Relaxed structures from a DFT study of O on As's site at the Al core of the 30° Shockley partial in AlAs (F-43m)

They can include metastable forms and reference structures, such as a clean host or a free molecule. Learned potentials proposed many of the starting structures, and made any amorphous part.

The defect in the perfect supercell (Al288As287O, charge +1), relaxed in r2SCAN:
576
Lattice="20.8685 -19.675 0 20.8685 19.675 0 0 0 16.0646" pbc="T T T"
As 11.596 -10.662 -0.001
As 18.552 -10.663 -0.002
Al 13.915 -9.84 -0.001
Al 20.87 -9.84 -0.001
As 13.915 -7.38 -0.001
As 20.873 -7.379 0.001
Al 16.233 -6.558 0
Al 23.191 -6.559 0.001
Al 30.169 -6.577 0.001
As 16.233 -4.098 0.001
As 23.195 -4.099 0.003
As 30.083 -4.109 0.028
Al 11.593 -3.278 -0.001
Al 18.551 -3.277 0.002
Al 25.51 -3.275 0.003
As 11.592 -0.817 -0.001
As 18.548 -0.817 0.002
As 25.503 -0.819 0.01
As 32.452 -0.761 0.028
Al 13.911 0.004 0
Al 20.866 0.001 0.004
Al 27.813 0.007 0.017
Al 34.807 -0.019 0
As 20.868 2.46 0.001
As 27.823 2.461 0.009
Al 16.227 3.288 -0.001
Al 23.185 3.28 0.005
Al 30.141 3.273 0.002
As 23.188 5.738 0
As 30.147 5.73 0.002
Al 25.506 6.558 0.002
Al 32.465 6.554 0
Al 27.828 9.834 -0.001
Al 32.189 -3.087 0.486
Al 19.71 -16.397 2.006
As 19.711 -13.938 2.006
As 26.663 -13.937 2.006
Al 15.076 -13.12 2.006
Al 22.03 -13.118 2.006
As 15.075 -10.661 2.006
As 22.032 -10.658 2.007
As 28.982 -10.655 2.007
Al 10.438 -9.84 2.008
Al 17.394 -9.839 2.007
Al 24.351 -9.839 2.007
As 10.437 -7.38 2.006
As 17.394 -7.379 2.008
As 24.354 -7.379 2.008
As 31.297 -7.378 2.019
Al 12.755 -6.558 2.007
Al 19.712 -6.558 2.009
Al 26.672 -6.564 2.011
Al 33.608 -6.576 1.979
As 5.792 -4.101 2.002
As 12.754 -4.098 2.008
As 19.713 -4.098 2.01
As 26.646 -4.103 2.025
Al 8.113 -3.279 2.005
Al 15.073 -3.277 2.009
Al 22.032 -3.278 2.013
Al 35.952 -3.261 1.979
As 1.143 -0.824 1.998
As 8.113 -0.818 2.005
As 15.071 -0.816 2.008
As 22.027 -0.82 2.014
As 28.972 -0.811 2.033
As 35.939 -0.815 2.018
Al 3.468 -0.004 2.002
Al 10.432 0.004 2.006
Al 17.389 0.004 2.01
Al 24.343 0.002 2.021
Al 38.262 0.003 2.008
As 3.472 2.456 2.004
As 10.432 2.467 2.005
As 17.388 2.466 2.006
As 24.347 2.459 2.015
As 31.301 2.478 2.024
As 38.257 2.458 2.007
Al 5.792 3.278 2.005
Al 12.75 3.29 2.003
Al 19.708 3.28 2.009
Al 26.663 3.281 2.02
Al 33.63 3.274 2.011
As 19.709 5.74 2.003
As 26.667 5.738 2.012
As 33.626 5.731 2.007
As 12.75 5.756 1.999
Al 8.113 6.558 2.007
Al 15.059 6.597 1.984
Al 22.029 6.557 2.007
Al 28.986 6.554 2.012
As 22.029 9.017 2.001
As 28.988 9.013 2.008
As 15.048 9.075 1.958
Al 10.431 9.834 2.009
Al 17.384 9.844 1.988
Al 24.349 9.836 2.005
As 17.382 12.303 1.982
As 24.346 12.295 2.001
Al 19.702 13.12 1.987
Al 26.667 13.114 2.005
As 19.648 15.578 1.957
Al 21.989 16.393 1.982
As 33.635 -4.109 2.084
Al 28.94 -3.264 2.074
Al 31.274 0.036 2.074
As 20.867 -17.216 4.014
Al 23.187 -16.397 4.014
As 16.234 -13.936 4.016
As 23.187 -13.937 4.015
Al 18.554 -13.116 4.015
Al 25.506 -13.119 4.015
As 11.598 -10.661 4.016
As 18.554 -10.657 4.015
As 25.506 -10.658 4.017
Al 13.917 -9.838 4.015
Al 20.872 -9.837 4.016
Al 27.823 -9.842 4.018
As 13.916 -7.379 4.015
As 20.874 -7.377 4.017
As 27.823 -7.38 4.022
Al 9.276 -6.56 4.014
Al 16.235 -6.557 4.017
Al 23.192 -6.56 4.019
Al 30.135 -6.562 4.031
As 9.272 -4.1 4.014
As 16.236 -4.097 4.018
As 23.187 -4.1 4.026
As 37.091 -4.1 3.986
Al 4.622 -3.281 4.004
Al 11.592 -3.278 4.015
Al 18.555 -3.276 4.021
Al 25.499 -3.276 4.042
As 4.629 -0.822 4.01
As 11.591 -0.817 4.014
As 18.55 -0.816 4.019
As 25.503 -0.819 4.032
As 39.416 -0.822 4.012
Al -0.001 0 4.012
Al 6.95 -0.002 4.012
Al 13.909 0.005 4.014
Al 20.869 0 4.024
Al 27.814 0.008 4.048
Al 34.783 0.009 4.031
As 6.952 2.458 4.013
As 13.908 2.467 4.012
As 20.869 2.46 4.018
As 27.824 2.462 4.031
As 34.783 2.461 4.021
Al 9.271 3.279 4.014
Al 16.224 3.294 4.007
Al 23.187 3.278 4.024
Al 30.139 3.285 4.041
Al 37.105 3.282 4.017
As 9.272 5.74 4.014
As 23.189 5.737 4.017
As 30.147 5.739 4.024
As 16.22 5.761 3.994
Al 11.59 6.559 4.013
Al 18.546 6.562 4.006
Al 25.508 6.556 4.022
Al 32.468 6.555 4.018
As 11.593 9.02 4.013
As 18.544 9.022 3.996
As 25.508 9.015 4.015
Al 13.91 9.842 3.997
Al 20.865 9.839 4.003
Al 27.829 9.831 4.018
As 13.91 12.305 3.986
As 20.863 12.3 3.996
As 27.826 12.292 4.013
Al 16.232 13.116 3.993
Al 23.184 13.117 4.004
As 23.164 15.577 3.992
Al 18.545 16.395 3.996
As 30.136 -4.099 4.051
Al 32.442 -3.265 4.102
As 32.461 -0.812 4.051
Al 19.712 -16.394 6.023
As 19.711 -13.936 6.024
As 26.664 -13.937 6.023
Al 15.076 -13.116 6.025
Al 22.03 -13.116 6.024
As 15.076 -10.657 6.024
As 22.03 -10.657 6.025
As 28.983 -10.659 6.024
Al 10.438 -9.842 6.025
Al 17.395 -9.836 6.025
Al 24.348 -9.839 6.026
As 10.436 -7.381 6.023
As 17.396 -7.377 6.025
As 24.349 -7.379 6.029
As 31.303 -7.381 6.027
Al 12.755 -6.559 6.024
Al 19.715 -6.556 6.027
Al 26.665 -6.561 6.033
Al 33.619 -6.566 6.004
As 5.783 -4.1 6.016
As 12.752 -4.098 6.023
As 19.718 -4.096 6.032
As 26.669 -4.101 6.045
Al 8.107 -3.281 6.02
Al 15.072 -3.276 6.025
Al 22.039 -3.279 6.042
Al 35.947 -3.274 6.004
As 1.156 -0.821 6.019
As 8.109 -0.821 6.022
As 15.069 -0.815 6.024
As 22.031 -0.82 6.034
As 28.986 -0.821 6.049
As 35.944 -0.82 6.027
Al 3.476 -0.001 6.021
Al 10.429 -0.001 6.022
Al 17.386 0.009 6.024
Al 24.348 -0.001 6.044
Al 38.264 0.003 6.021
As 3.476 2.458 6.022
As 10.43 2.46 6.022
As 17.383 2.472 6.019
As 24.349 2.458 6.034
As 31.307 2.457 6.044
As 38.261 2.46 6.024
Al 5.795 3.277 6.023
Al 12.748 3.28 6.022
Al 19.705 3.282 6.023
Al 26.667 3.277 6.043
Al 33.625 3.281 6.033
As 12.75 5.741 6.02
As 19.705 5.741 6.016
As 26.668 5.735 6.032
As 33.626 5.737 6.028
Al 28.99 6.548 6.04
Al 8.113 6.555 6.023
Al 15.069 6.56 6.013
Al 22.025 6.56 6.021
As 15.071 9.02 6.004
As 22.025 9.02 6.013
As 28.989 9.008 6.029
Al 10.432 9.832 6.021
Al 17.391 9.834 6.007
Al 24.345 9.838 6.019
As 17.393 12.295 5.997
As 24.344 12.298 6.014
Al 19.712 13.116 6.007
Al 26.664 13.115 6.019
As 19.707 15.575 6.003
Al 22.026 16.395 6.011
As 33.632 -4.106 6.07
Al 28.979 -3.276 6.066
Al 31.299 0.004 6.065
As 20.869 -17.216 8.03
Al 23.188 -16.396 8.031
As 16.235 -13.938 8.033
As 23.188 -13.937 8.032
Al 18.554 -13.116 8.033
Al 25.506 -13.118 8.032
As 11.597 -10.664 8.034
As 18.555 -10.656 8.033
As 25.508 -10.658 8.033
Al 13.915 -9.84 8.033
Al 20.874 -9.836 8.034
Al 27.825 -9.84 8.033
As 13.915 -7.38 8.032
As 20.876 -7.376 8.036
As 27.83 -7.379 8.037
Al 9.275 -6.56 8.03
Al 16.234 -6.558 8.033
Al 23.194 -6.557 8.04
Al 30.148 -6.566 8.041
As 9.269 -4.099 8.029
As 16.232 -4.097 8.033
As 37.115 -4.107 7.995
Al 4.629 -3.281 8.029
Al 11.59 -3.279 8.031
Al 18.55 -3.275 8.036
As 4.631 -0.821 8.031
As 11.589 -0.818 8.032
As 18.546 -0.814 8.033
As 39.419 -0.821 8.027
Al 0.001 0.001 8.028
Al 6.951 -0.001 8.031
Al 13.908 0.004 8.033
Al 20.865 0.003 8.038
Al 34.791 -0.001 8.04
As 6.952 2.459 8.032
As 13.908 2.465 8.032
As 20.865 2.462 8.033
As 34.785 2.455 8.036
Al 9.271 3.278 8.031
Al 16.225 3.288 8.031
Al 23.184 3.281 8.037
Al 37.104 3.28 8.032
As 9.273 5.738 8.031
As 23.185 5.74 8.031
As 30.152 5.714 8.049
As 16.224 5.75 8.029
Al 11.591 6.557 8.029
Al 18.547 6.557 8.025
Al 25.504 6.559 8.035
Al 32.465 6.552 8.038
As 11.594 9.018 8.027
As 18.55 9.016 8.017
As 25.505 9.018 8.029
Al 13.914 9.828 8.015
Al 20.869 9.837 8.023
Al 27.826 9.835 8.032
As 13.925 12.285 7.995
As 20.871 12.297 8.016
As 27.824 12.295 8.028
Al 16.241 13.109 8.005
Al 23.189 13.117 8.023
As 23.175 15.576 8.027
Al 18.559 16.396 8.014
As 23.213 -4.097 8.051
As 30.157 -4.107 8.063
Al 25.538 -3.28 8.07
Al 32.464 -3.28 8.081
As 25.517 -0.823 8.053
As 32.474 -0.83 8.063
Al 27.834 -0.007 8.063
As 27.832 2.45 8.052
Al 30.156 3.25 8.069
Al 19.71 -16.397 10.038
As 19.712 -13.938 10.04
As 26.665 -13.936 10.04
Al 15.074 -13.124 10.042
Al 22.031 -13.116 10.041
As 15.074 -10.664 10.041
As 22.035 -10.656 10.042
As 28.988 -10.655 10.039
Al 10.436 -9.84 10.04
Al 17.393 -9.84 10.041
Al 24.354 -9.835 10.043
As 10.435 -7.38 10.039
As 17.393 -7.38 10.041
As 24.36 -7.374 10.046
As 31.315 -7.374 10.044
Al 12.754 -6.559 10.04
Al 19.712 -6.557 10.043
Al 26.679 -6.555 10.048
Al 33.642 -6.576 9.997
As 5.791 -4.099 10.037
As 12.751 -4.099 10.039
As 19.713 -4.097 10.043
Al 8.111 -3.279 10.039
Al 15.07 -3.277 10.041
Al 22.033 -3.278 10.048
Al 35.964 -3.293 9.997
As 1.149 -0.822 10.04
As 8.112 -0.819 10.04
As 15.069 -0.817 10.041
As 22.028 -0.819 10.046
As 35.941 -0.832 10.043
Al 3.472 -0.002 10.04
Al 10.431 0.003 10.04
Al 17.386 0.005 10.042
Al 38.256 -0.003 10.032
As 3.474 2.458 10.04
As 10.431 2.464 10.041
As 17.386 2.467 10.04
As 24.345 2.46 10.046
As 38.26 2.455 10.039
Al 5.794 3.279 10.04
Al 12.749 3.286 10.041
Al 19.706 3.281 10.041
Al 33.624 3.265 10.047
As 12.75 5.75 10.041
As 19.706 5.741 10.036
As 26.666 5.738 10.043
As 33.624 5.725 10.045
Al 8.115 6.559 10.039
Al 15.067 6.573 10.04
Al 22.026 6.559 10.038
Al 28.986 6.552 10.046
As 15.066 9.04 10.039
As 22.028 9.018 10.033
As 28.986 9.012 10.04
Al 10.435 9.842 10.033
Al 17.395 9.83 10.025
Al 24.347 9.838 10.037
As 17.406 12.286 10.005
As 24.345 12.297 10.034
Al 19.719 13.115 10.025
Al 26.665 13.116 10.037
As 19.688 15.573 10.038
Al 22.014 16.394 10.038
As 26.733 -4.096 10.08
As 33.657 -4.124 10.07
Al 29.074 -3.286 10.111
As 29.005 -0.834 10.075
Al 31.34 -0.083 10.11
Al 24.344 0.002 10.051
As 31.324 2.395 10.079
Al 26.663 3.28 10.05
As 20.861 -17.222 12.048
Al 23.183 -16.398 12.049
As 16.232 -13.95 12.05
As 23.189 -13.938 12.049
Al 18.55 -13.124 12.049
Al 25.509 -13.114 12.049
As 11.596 -10.663 12.048
As 18.552 -10.663 12.049
Al 13.915 -9.84 12.048
Al 20.871 -9.84 12.049
Al 27.836 -9.832 12.05
As 13.914 -7.38 12.048
Al 9.276 -6.559 12.047
Al 16.233 -6.558 12.049
As 9.272 -4.099 12.046
As 16.232 -4.098 12.049
As 37.063 -4.122 12.025
Al 4.631 -3.279 12.046
Al 11.592 -3.278 12.048
As 4.633 -0.819 12.047
As 11.591 -0.817 12.048
As 39.399 -0.831 12.045
Al 6.953 0.002 12.048
Al 13.909 0.004 12.049
Al 41.725 -0.005 12.049
As 6.955 2.464 12.048
As 13.909 2.466 12.048
As 20.866 2.461 12.049
Al 9.274 3.287 12.049
Al 16.227 3.288 12.048
Al 37.099 3.265 12.049
As 23.186 5.739 12.047
As 9.277 5.751 12.048
As 16.227 5.751 12.046
Al 11.593 6.573 12.049
Al 18.549 6.56 12.044
Al 25.505 6.559 12.05
Al 32.464 6.553 12.05
As 11.597 9.042 12.045
As 18.551 9.019 12.038
As 25.507 9.017 12.045
Al 20.871 9.836 12.041
Al 27.826 9.835 12.047
As 13.922 12.34 12.025
As 20.869 12.296 12.037
As 27.825 12.294 12.045
Al 16.254 13.101 12.003
Al 23.188 13.116 12.043
As 23.176 15.575 12.045
As 25.517 -10.653 12.051
As 20.874 -7.379 12.05
As 27.842 -7.372 12.053
Al 23.192 -6.559 12.051
Al 30.156 -6.551 12.057
As 23.199 -4.099 12.055
As 30.312 -4.103 12.138
Al 18.55 -3.277 12.05
Al 25.517 -3.28 12.057
As 32.522 -0.978 12.138
As 18.547 -0.816 12.05
As 25.506 -0.821 12.059
Al 20.866 0.002 12.052
Al 27.819 0.004 12.059
Al 34.779 -0.015 12.057
As 34.782 2.44 12.052
As 27.826 2.459 12.058
Al 23.184 3.281 12.052
Al 30.148 3.267 12.056
As 30.148 5.726 12.053
Al 13.907 9.865 12.051
Al 18.524 16.392 12.05
Al 32.75 -3.483 12.26
O 33.894 -4.292 13.584
Al 33.706 -6.187 13.906
Al 35.618 -3.483 13.905
Al 31.359 -9.746 14.05
As 31.418 -7.232 14.047
Al 28.997 -3.262 14.044
As 35.842 -0.978 14.046
Al 38.192 -0.085 14.049
Al 31.29 -0.019 14.043
As 15.071 9.043 14.047
Al 17.396 9.844 14.044
As 17.384 12.302 14.038
Al 19.706 13.11 14.043
As 19.687 15.57 14.046
Al 19.683 -16.429 14.054
As 19.698 -13.962 14.055
As 26.683 -13.916 14.055
Al 15.074 -13.123 14.055
Al 22.02 -13.129 14.055
As 15.074 -10.663 14.056
As 22.028 -10.666 14.056
As 29.032 -10.601 14.055
Al 10.437 -9.84 14.056
Al 17.393 -9.84 14.056
Al 24.348 -9.841 14.056
As 10.436 -7.381 14.055
As 17.393 -7.38 14.056
As 24.354 -7.379 14.059
Al 12.755 -6.559 14.055
Al 19.712 -6.558 14.057
Al 26.672 -6.56 14.056
As 5.792 -4.1 14.053
As 12.753 -4.099 14.056
As 19.713 -4.098 14.058
As 26.686 -4.099 14.063
Al 8.113 -3.279 14.055
Al 15.072 -3.277 14.057
Al 22.031 -3.278 14.06
As 1.152 -0.821 14.053
As 8.113 -0.818 14.055
As 15.07 -0.817 14.057
As 22.027 -0.819 14.061
As 28.976 -0.815 14.073
Al 3.475 0.003 14.054
Al 10.432 0.003 14.056
Al 17.387 0.005 14.058
Al 24.342 0.003 14.064
As 31.31 2.437 14.062
As 38.224 2.394 14.054
As 3.481 2.465 14.055
As 10.433 2.466 14.055
As 17.387 2.466 14.056
As 24.345 2.46 14.061
Al 5.802 3.293 14.055
Al 12.751 3.287 14.055
Al 19.707 3.281 14.057
Al 26.661 3.281 14.063
Al 33.625 3.27 14.055
As 19.709 5.74 14.053
As 26.666 5.738 14.059
As 33.623 5.728 14.058
As 12.752 5.751 14.054
Al 8.136 6.596 14.055
Al 15.067 6.575 14.053
Al 22.028 6.558 14.055
Al 28.986 6.553 14.058
As 22.029 9.018 14.05
As 28.987 9.012 14.055
Al 24.348 9.837 14.053
As 24.347 12.296 14.05
Al 26.667 13.115 14.053
Al 22.014 16.395 14.052
As 36.945 -4.102 15.953
Al 13.887 9.931 16.006
As 13.864 12.445 15.954
Al 16.22 13.125 16.047
Al 18.455 16.388 16.006
As 20.857 -17.226 16.061
Al 23.181 -16.4 16.06
As 16.231 -13.949 16.062
As 23.187 -13.939 16.062
Al 18.55 -13.123 16.062
Al 25.508 -13.116 16.061
As 25.515 -10.654 16.062
Al 27.834 -9.833 16.06
As 27.843 -7.37 16.061
Al 9.277 -6.559 16.063
As 9.274 -4.099 16.062
Al 4.63 -3.28 16.06
As 4.633 -0.82 16.061
As 39.388 -0.835 16.055
Al 6.954 0.003 16.062
Al 41.719 -0.01 16.055
As 34.78 2.438 16.061
As 6.956 2.465 16.062
As 13.91 2.466 16.063
Al 9.275 3.29 16.061
Al 37.099 3.267 16.059
As 9.279 5.755 16.061
As 16.228 5.752 16.058
Al 11.595 6.581 16.056
Al 18.55 6.561 16.059
As 18.55 9.021 16.053
As 25.508 9.016 16.062
As 11.597 9.053 16.056
Al 20.871 9.837 16.057
As 20.867 12.296 16.052
As 27.826 12.294 16.061
Al 23.187 13.115 16.057
As 23.175 15.574 16.056
